RPBE-D3//r2SCAN+rVV10 gives AlCl3 adsorbed on GaN(0001), with H on three in four of the top Ga atoms (coverage 0.95 per nm², intact) (remark: not checked against measurements; partly dissociated, with a bond stretched by over 18%; the slab has an unscreened polarization field; counts from the monomer, though the vapour can be largely dimers; a bond of the surface opens) an adsorption energy, defined as E(adsorbate/surface) − E(surface) − E(free adsorbate) of -1.97 eV.
PBEsol + Boltzmann transport predicts that SrPt$_{3}$Al$_{2}$ (P6/mmm) (remark: the same calculation in r2SCAN missed its lab check; the lattice has imaginary phonons at 295 K in one or more functionals) has an a-axis phonon-limited resistivity at 373 K of 34.2 micro-ohm cm, an electron-phonon resistivity at 373 K along [001] of 6.47 micro-ohm cm and an average electrical resistivity over crystal directions at 373 K, phonon scattering only of 14.1 micro-ohm cm.